Calculated properties

r2SCAN+rVV10 run on La4Si2I (space group #166) finished: G = 19 GPa, modulus of elasticity in tension = 49 GPa
r2SCAN+rVV10 run on Zn2Sn2Sb3P (space group #5) finished: G = 30 GPa, modulus of elasticity in tension = 77 GPa
DFT (r2SCAN) run on Mg3ZnTe4 (space group P-43m) finished: G = 16 GPa, modulus of elasticity in tension = 41 GPa
DFT (r2SCAN) run on MnRh4 (space group #87) finished: G = 124 GPa, modulus of elasticity in tension = 315 GPa
r2SCAN+rVV10 run on Cu2ZnSiSe3S (space group #8) finished: G = 33 GPa, modulus of elasticity in tension = 86 GPa
DFT (r2SCAN) run on Ag2SnSe3 (space group #36) finished: G = 11 GPa, modulus of elasticity in tension = 32 GPa
DFT (r2SCAN) run on GaBP2 (space group I-42d) finished: G = 95 GPa, modulus of elasticity in tension = 226 GPa
r2SCAN+rVV10 run on Ag8Cu8Zn7ZrSn8Se32 (space group #82) finished: G = 17 GPa, modulus of elasticity in tension = 48 GPa
DFT (r2SCAN) run on TaReSi (space group #62) finished: G = 108 GPa, modulus of elasticity in tension = 284 GPa
r2SCAN+D4 run on AuGeSe (space group #60) finished: G = 23 GPa, modulus of elasticity in tension = 60 GPa
r2SCAN+rVV10 run on AgMgInTe3 (space group #20) finished: G = 13 GPa, modulus of elasticity in tension = 36 GPa
DFT (r2SCAN) run on YMgAl (space group #189) finished: G = 48 GPa, modulus of elasticity in tension = 114 GPa
DFT (r2SCAN) run on NbW4 (space group R-3m) finished: G = 132 GPa, modulus of elasticity in tension = 344 GPa
DFT (r2SCAN) run on Pt7Cu (space group #225) finished: G = 76 GPa, modulus of elasticity in tension = 209 GPa
DFT (r2SCAN) run on L12 CrPt3 (space group #221) finished: G = 91 GPa, modulus of elasticity in tension = 242 GPa
r2SCAN+rVV10 run on ScSb3Te6 (space group #166) finished: G = 19 GPa, modulus of elasticity in tension = 47 GPa
r2SCAN+rVV10 run on B2 CuZn finished: G = 43 GPa, modulus of elasticity in tension = 117 GPa; vs observed: shear modulus = 36.9 GPa (298 K, Hill average of single-crystal elastic constants, ultrasonic); CuZn (bcc): Young's modulus = 98.067 GPa (polycrystal)
DFT (r2SCAN) run on ZrNb2Al4 (space group #139) finished: G = 95 GPa, modulus of elasticity in tension = 231 GPa
DFT (r2SCAN) run on YB3O6 (space group #72) finished: G = 64 GPa, modulus of elasticity in tension = 169 GPa
DFT (r2SCAN) run on LuMnSn2 (space group #55) finished: G = 46 GPa, modulus of elasticity in tension = 113 GPa
DFT (r2SCAN) run on Cu3InO6 (space group #148) finished: G = 46 GPa, modulus of elasticity in tension = 127 GPa
r2SCAN+rVV10 run on Sb14Te13Se8 (space group R-3) finished: G = 20 GPa, modulus of elasticity in tension = 49 GPa
DFT (r2SCAN) run on CaIrGe2 (space group #71) finished: G = 38 GPa, modulus of elasticity in tension = 103 GPa
DFT-PBEsol run on HfNbC2 (space group R-3m) finished: G = 209 GPa, modulus of elasticity in tension = 504 GPa
DFT (r2SCAN) run on Ba2AgTe4 (space group P-4m2) finished: G = 17 GPa, modulus of elasticity in tension = 45 GPa
DFT (r2SCAN) run on TiRh3 (space group Pm-3m) finished: G = 140 GPa, modulus of elasticity in tension = 354 GPa
DFT (r2SCAN) run on Hf3Cu2Ga3 (space group #63) finished: G = 81 GPa, modulus of elasticity in tension = 203 GPa
r2SCAN+rVV10 run on AgAlSeS (space group #9) finished: G = 18 GPa, modulus of elasticity in tension = 48 GPa
DFT (r2SCAN) run on ScPtGa (space group Pnma) finished: G = 38 GPa, modulus of elasticity in tension = 103 GPa
r2SCAN+rVV10 run on LiIrGe4 (space group #140) finished: G = 88 GPa, modulus of elasticity in tension = 207 GPa
DFT (r2SCAN) run on Zr6Ni16Al7 (space group #225) finished: G = 84 GPa, modulus of elasticity in tension = 216 GPa
r2SCAN+rVV10 run on Bi3Te2Se2 (space group #12) finished: G = 10 GPa, modulus of elasticity in tension = 27 GPa